Calculations on a Zn atom occupying a Ga lattice site (next to 3 As and 1 P) in Ga$_{3}$PAs$_{2}$ (P3m1) (site fraction 1/12) with DFT-PBEsol yield an energy of substitution of 0.70 eV. With PBE+D3, we obtain for an In atom occupying a Sn lattice site in SnGe$_{6}$C (P3m1) (site fraction 1/4) (remark: doubtful: it includes the strain energy of another functional's geometry) an energy of substitution of -0.36 eV. Calculations on a Na atom occupying a Ba lattice site in ordered Ba$_{0.5}$Sr$_{0.5}$ (Pm$\bar{3}$m) (site fraction 1/16) with DFT-PBE yield an energy of substitution of 0.22 eV. Calculations on Y at a substitutional site in face-centered cubic lanthanum metal (site fraction 1/27) with PET-OMAD-S (machine-learned potential) yield an energy of substitution of 0.12 eV. With PET-OMat-S+D3(BJ) (machine-learned potential), we obtain for a P atom occupying a Se lattice site (next to 2 Sn and 1 Zr) in SnZrS$_{2}$Se$_{2}$ (Pm) (site fraction 1/8) an energy of substitution of 1.79 eV. With DFT-r2SCAN, we obtain for an O atom occupying a N lattice site (3-fold site) in GaSr$_{6}$N$_{5}$ (P6$_{3}$/mcm) (site fraction 1/10) an energy of substitution of -2.95 eV. Calculations on a Fe atom occupying a W lattice site (site 2 of 2) in MoW$_{2}$NbSe$_{8}$ (Pmm2) (site fraction 1/4) with r2SCAN+rVV10 (remark: doubtful: it includes the strain energy of another functional's geometry) yield an energy of substitution of 1.25 eV. Calculations on a Si atom occupying an Al lattice site in gamma-titanium monoaluminide (P4/mmm) (site fraction 1/16) with PET-MAD-S 1.6 (machine-learned potential) yield an energy of substitution of -0.33 eV. Calculations on a Cl atom occupying a S lattice site (site 3 of 4) in ordered In$_{0.25}$Ga$_{0.75}$S (P3m1) (site fraction 1/16) with rev-vdW-DF2 yield an energy of substitution of 0.44 eV. With r2SCAN+rVV10+SOC, we obtain for a Cl atom occupying a Te lattice site (site 3 of 4) in ordered W$_{0.75}$Mo$_{0.25}$SeTe (Pm) (site fraction 1/8) (remark: doubtful: it includes the strain energy of another functional's geometry) an energy of substitution of -0.86 eV. With DFT-r2SCAN, we obtain for Ta substituting for Nb in L12 NbCo3 (Pm-3m) (1 in 8) (remark: doubtful: it includes the strain energy of another functional's geometry) an energy of substitution of -0.44 eV. Calculations on a Ga atom occupying a Ge lattice site in ordered RuGe$_{0.25}$Si$_{0.75}$ (R3) (site fraction 1/4) with PET-OMAD-S+D3(BJ) (machine-learned potential) yield an energy of substitution of 0.08 eV. Calculations on a Fe atom occupying a Ga lattice site (site 2 of 2) in ordered Ga$_{0.75}$Al$_{0.25}$As (P$\bar{4}$2m) (1-in-12 doping, with -1.2% equibiaxial strain parallel to (001)) with DFT-r2SCAN yield an energy of substitution of 1.64 eV. With MACE-MPA-0+D3(BJ) (machine-learned potential), we obtain for a Ge atom occupying an In lattice site in CuPt-type In$_{0.5}$Ga$_{0.5}$As (site fraction 1/7) an energy of substitution of 0.68 eV. Calculations on a Fe atom occupying a Co lattice site in Co$_{2}$YB$_{2}$ (I4/mmm) (site fraction 1/10) with DFT-PBEsol yield an energy of substitution of 0.22 eV. With DFT-r2SCAN, we obtain for a C atom occupying a N lattice site (next to 1 Cr and 5 Ti) in CrTi$_{3}$N$_{4}$ (P4/mmm) (site fraction 1/16) an energy of substitution of 1.58 eV. With r2SCAN+D3(BJ), we obtain for a Pb atom occupying a Ga lattice site in ordered In$_{0.75}$Ga$_{0.25}$P (P$\bar{4}$3m) (site fraction 1/4) (remark: doubtful: it includes the strain energy of another functional's geometry) an energy of substitution of 1.93 eV. With PBE+D3(BJ), we obtain for a Sc atom occupying a W lattice site in ordered W$_{0.5}$Mo$_{0.5}$Se$_{2}$ (P$\bar{3}$m1) (site fraction 1/6) an energy of substitution of -0.50 eV. Calculations on an Al atom occupying a Si lattice site (site 4 of 6) in ordered Sn$_{0.25}$Ge$_{0.375}$Si$_{0.375}$ (P1) (site fraction 1/12) with DFT-PBE (remark: doubtful: it includes the strain energy of another functional's geometry) yield an energy of substitution of -0.06 eV. Calculations on Y substituting for Mg in MgZn2O3 (Pmm2) (1 in 8) with DFT-r2SCAN yield an energy of substitution of -0.57 eV. Calculations on a K atom occupying a La lattice site (8-fold site) in Pb$_{3}$La$_{5}$ (P6$_{3}$/mcm) (site fraction 1/20) with MACE-MPA-0 (machine-learned potential) yield an energy of substitution of 1.18 eV. Calculations on a Br atom occupying a Te lattice site (site 1 of 3) in PtSeTe (Cm) (site fraction 1/9) with DFT-PBEsol yield an energy of substitution of 0.35 eV. With DFT-r2SCAN, we obtain for a Ge atom occupying an As lattice site (site 5 of 6) in GaB$_{5}$As$_{6}$ (Cm) (site fraction 1/18) an energy of substitution of 0.73 eV. With PW91, we obtain for a Cd atom occupying an In lattice site (site 4 of 4) in ordered InP$_{0.75}$As$_{0.25}$ (R3m) (site fraction 1/16) (remark: doubtful: it includes the strain energy of another functional's geometry) an energy of substitution of 0.87 eV.